r2SCAN meta-GGA run on Ba2HfSe4 (space group I4/mmm) finished: heat of formation = -2.0 eV per atom
DFT (PBEsol) run on ordered LaIr2Ge0.5Si1.5 (space group P-4m2), -2.4% biaxial strain in the (001) plane finished: volume = 17 Å³ per atom
HSE06 hybrid DFT run on TiWMoCo (space group Imm2) (remark: doubtful: the cells may be in different spin or electronic states, so their differences needn't come from the stated change) finished: heat of formation = 0.0 eV per atom
r2SCAN meta-GGA run on VPdCoNi (space group Pmmm) finished: volume = 12 Å³ per atom
r2SCAN meta-GGA run on In2NP (space group Cm) finished: volume = 20 Å³ per atom
SevenNet-l3i5 (machine-learned potential) run on Sc3GaO6 (space group R3) finished: volume = 11 Å³ per atom
HSE12s run on Fe2Co2Cu5Au3 (space group Cm), -0.5% biaxial strain in the (001) plane finished: theoretical E_g = 0.0 eV
GAM run on ordered In0.2Ga0.2Al0.6Sb (space group Cm), +0.8% biaxial strain in the (001) plane finished: strain energy = 0.836 meV/atom, avg. in-plane stress (+ = tension) = 0.581 GPa
r2SCAN meta-GGA run on Au (space group Fm-3m), -0.75% biaxial strain in the (111) plane finished: electronic density of states near the Fermi level (within about 0.2 eV) = 0.271 states/eV per atom, average v_F = 14.22 10⁵ m/s, avg. in-plane stress (+ = tension) = -0.536 GPa
DFT (PBEsol) run on Ag4Sn (space group C2/m), +2.4% biaxial strain in the (100) plane finished: electronic density of states near the Fermi level (within about 0.2 eV) = 0.255 states/eV per atom, avg. in-plane stress (+ = tension) = 1.818 GPa
HSE06 hybrid DFT run on Cs4RbCuSb2 (space group R-3m) finished: a = 6.474 angstrom, c = 29.65 angstrom, density = 4.278 g/cc, mean distance to the closest neighbouring atom = 3.368 angstrom, minimum first-shell distance around Sb = 2.519 angstrom, largest Sb–ligand distance in the first coordination shell = 2.519 angstrom
SevenNet-l3i5 (machine-learned potential) run on Ti3IrCo2 (space group P-3m1) finished: volume = 14 Å³ per atom
sX-LDA run on ordered Ga0.5Al0.5P0.5As0.5 (space group Pmm2), -2% biaxial strain in the (001) plane finished: theoretical E_g = 1.4 eV
SevenNet-0 (machine-learned potential) run on NbCu7 (space group Fm-3m) finished: volume = 13 Å³ per atom
HSE06 hybrid DFT run on Y3AsOS2 (space group C2/m), on the lattice of La3AsOS2 finished: theoretical E_g = 1.0 eV
sX-LDA run on Au2ScInS4 (space group P2221) finished: theoretical lowest direct bandgap = 2.125 eV
SG4 run on MoP2 (space group Cmc21), +1.6% biaxial strain in the (001) plane finished: volume = 15 Å³ per atom
DFT-LDA run on Co4Al3Si (space group P4/mmm), at 10 GPa finished: net magnetization = 0.0 μB per atom
SG4 run on C6H4Br2S (space group P21/c), at 0.5 GPa finished: theoretical lowest direct bandgap = 2.671 eV
r2SCAN+SOC run on Mg2Y6N (space group Fm-3m), -1.6% biaxial strain in the (001) plane finished: volume = 26 Å³ per atom
DFT (PBEsol) run on La4Rh2Cu3Au (space group Cm), +1% biaxial strain in the (001) plane finished: largest La–ligand distance in the first coordination shell = 3.358 angstrom, out-of-plane strain normal to (001) = -1.208 %
r2SCAN meta-GGA run on Fe5RhPt2 (space group I4/mmm) finished: electronic density of states near the Fermi level (within about 0.2 eV) = 0.847 states/eV per atom, spin polarization P close to the Fermi level = -60.94 %, largest local magnetic moment (spin contribution) = 3.038 μB
PBEsol+SOC run on FeCuAl (space group P4/nmm), spins parallel finished: net magnetization = 0.6 μB per atom
DFT (PBEsol) run on YZr2Al4 (space group I4/mmm) finished: theoretical E_g = 0.0 eV